DFT results

Q: What does r2SCAN on an unrelaxed geometry taken from a crystal give for gaseous Ni(thd)2(C7H18N2) (C7H18N2 has SMILES CN(C)CCCN(C)C) (from the crystal, s.g. P21/c, 4 f.u./primitive cell, disorder removed (ordered model))?
A: The energy of the S = 0 state relative to the S = 1 state is 174 kJ/mol.